Calculated properties

PET-MAD-S 1.6 (machine-learned potential) predicts that GaNbO4 (space group Pnc2) has an elastic Debye temperature θD of 527.8 K. PBE0 predicts that Mg2Zn3SSe4 (space group R3m) has an elastic stiffness c33 of 108.5 GPa, an elastic stiffness c44 of 18.65 GPa, a ν_VRH of 0.323, a polycrystalline P-wave velocity of 4.641 km/s, a polycrystalline transverse sound velocity of 2.372 km/s and an elastic Debye temperature θD of 275.6 K. mTASK gives SrCoO6Br (space group P312) a CBM effective mass of 1.63 m_0. r²SCAN gives GaInAs2 (space group Cm) (+0.75% biaxial strain in the (001) plane) a longest In bond length in the first coordination shell of 2.651 Å and an out-of-plane strain normal to (001) of -0.578 %. HSE12 gives Cu4AgLi5 (space group Cmmm) (-2.25% uniaxial strain along [100], other dimensions held) an electronic density of states near the Fermi level (within about 0.2 eV) of 0.243 states/eV per atom and a σ (uniaxial, tension positive) of -1.906 GPa. PET-OMAD-S (machine-learned potential) gives Al3PtNb2 (space group Cmmm) (+2% biaxial strain in the (001) plane, other dimensions held) (remark: without LO-TO splitting) a highest-frequency Γ mode without LO–TO splitting of 334 cm⁻¹. PBEsol+SOC predicts that CuCo2Nb (space group P4/mmm) (on the lattice of NbRh2Cu) has an electronic density of states near the Fermi level (within about 0.2 eV) of 0.280 states/eV per atom and a largest single-site spin moment (m_max) of 0.000 μ_B. DFT-LDA gives HfMgF6 (space group Fm-3m) (remark: doubtful: it includes the strain energy of another functional's geometry) an E_form of -4.02 eV/atom. PET-OMat-S (machine-learned potential) predicts that Au3VY2 (space group R-3m) has an E_form of -0.42 eV/atom. HSE predicts that AgCu3Ba2O4 (space group C2/m) (+2% uniaxial strain along [010], other dimensions held) has a computed minimum vertical band gap of 2.818 eV. GGA-PBEsol predicts that Zn3Be3SeTe5 (space group P3m1) has an average volume per atom of 24.0 Å³/atom. GGA-PBEsol gives GaSnAgF6 (space group P312) (-1% biaxial strain in the (11-20) plane) a strain-induced change in total energy of 0.152 meV per atom and an average of the two in-plane principal stresses (tension taken as positive) of -0.156 GPa. DFT-LDA gives HgSbP (space group Cm) (-1.6% uniaxial strain along [010]) an electronic density of states near the Fermi level (within about 0.2 eV) of 0.116 states/eV per atom. SevenNet-l3i5+D3(BJ) (machine-learned potential) gives wurtzite BeS (space group P63mc) (+1.5% biaxial strain in the (11-20) plane, other dimensions held) a lowest zone-centre optic mode frequency (negative when imaginary) of 148.3 cm⁻¹. r²SCAN gives Sn2Au2CuAg3 (space group Amm2) (on the lattice of Ag3CuNi2Sn2) an average nearest-neighbour interatomic distance of 2.759 Å and an Au-site bond length averaged over the 12 nearest neighbours of 2.830 Å. HSE predicts that Ga2W (space group R-3m) has an incompressibility of 151 GPa. GGA-PBEsol gives Ti5TaC3N3 (space group P4mm) an average volume per atom of 9.8 Å³/atom. GGA-PBEsol predicts that AlCu2Ba (space group R-3m) (+0.75% uniaxial strain along [0001]) has an average volume per atom of 22.4 Å³/atom. SCAN gives RaPtBr6 (space group R-3m) (remark: doubtful) a CBM effective mass of 0.42 m_0. GGA-PBEsol gives In2Ga4As5Sb (space group P3m1) an arithmetic mean of the Voigt and Reuss shear moduli of 29.38 GPa, an isotropic Young's modulus in the Voigt–Reuss–Hill (VRH) scheme of 75.50 GPa, an elastic stiffness c11 of 97.60 GPa, an elastic stiffness c12 of 40.91 GPa, an elastic stiffness c13 of 30.52 GPa and an elastic stiffness c33 of 129.1 GPa. r²SCAN gives Cu3Zn5 (space group P4/mmm) a density of 8.383 g/cc, an average nearest-neighbour interatomic distance of 2.528 Å, a unit-cell edge length a of 2.862 Å, a c-axis length of 12.52 Å and a Zn-site bond length averaged over the 12 nearest neighbours of 2.672 Å. r²SCAN predicts that BeCa2N2 (space group I4/mmm) (on the lattice of Sr2BeN2) (remark: without LO-TO splitting) has a highest-frequency Γ mode without LO–TO splitting of 1094 cm⁻¹. rVV10 gives As2SeSBr2 (space group Pm) a highest Γ-point phonon frequency of the simulation cell of 289.6 cm⁻¹ and an alloy formation enthalpy from the P21/m parent compounds AsSeBr and AsSBr of 2.035 meV per atom. optB86b-vdW predicts that ScNb2Si (space group P4/mmm) (on the lattice of ScNb2Al) has a computed Eg of 0.00 eV. r²SCAN predicts that Pd2ZrCa (space group P4/mmm) has an electronic density of states near the Fermi level (within about 0.2 eV) of 0.610 states/eV per atom, an intraband plasma frequency ωp (isotropic average) of 4.646 eV, an unscreened plasma energy in the basal plane of 4.975 eV, an unscreened plasma frequency along c of 3.904 eV, a product of resistivity and electron mean free path, averaged over directions of 12.66 10⁻¹⁶ Ω m² and a resistivity–mean free path product in the basal plane of 11.61 10⁻¹⁶ Ω m². r²SCAN predicts that Y4RuCo (space group I422) has an electronic density of states near the Fermi level (within about 0.4 eV) of 0.971 states/eV per atom. MACE-MPA-0 (machine-learned potential) predicts that AlYLaCd (space group F-43m) has a lowest zone-centre optic mode frequency (negative when imaginary) of 83.51 cm⁻¹. r²SCANh predicts that Pb4Se3S (space group Cm) (on the lattice of Sn4Se3S) has a computed Eg of 1.46 eV. HSE gives SnPbGe4S2Te4 (space group Cm) a computed Eg of 0.85 eV. r²SCAN gives monoclinic Mo2HfO8 (space group C2/c) (-1% biaxial strain in the (001) plane) a computed minimum vertical band gap of 3.382 eV. rev-vdW-DF2 predicts that Ga3CuAs2Se2 (space group P-4m2) (at 4.5 GPa) (remark: doubtful: the gap is so narrow that the bands may be crossed or inverted) has a computed Eg of 0.05 eV. DFT-LDA predicts that Lu2S2BrI (space group Pmm2) has a computed minimum vertical band gap of 2.120 eV.